First-principles data

## MoGeSi (Cmmm, No. 65)
WC results
calculated band gap: 0.00 eV

## aluminum phosphide AlP (P4₂/mnm, No. 136), uniaxial strain ε = -1.5% along [001]
TASK results
calculated band gap: 2.74 eV
measured: unstrained AlP (F-43m): band gap = 2.45 eV (300 K, indirect)

## W-Hg compound W₈Hg (I4/mmm, No. 139), +3.6% strain along [001], no Poisson relaxation
HSE06 results
calculated band gap: 0.00 eV

## MgZnO2 (P4/nmm), 2 + 2 superlattice
DSH results
calculated band gap: 5.07 eV
measured: Mg0.5Zn0.5O (alloy): band gap = 4.5 eV (film, metastable solid solution)

## Mo-Ag compound Mo₄Ag (I4/m, No. 87)
r2SCAN results
calculated band gap: 0.00 eV

## rubidium magnesium silver telluride RbMgAgTe₂ (I4̄m2, No. 119)
LDA results
calculated band gap: 1.49 eV

## AlBP₂ (P3m1, No. 156), uniaxial strain ε = +0.5% along [11̄00]
PBEsol results
calculated band gap: 0.27 eV

## GaSF (R3m, No. 160)
HSE06+D3 results
calculated band gap: 4.60 eV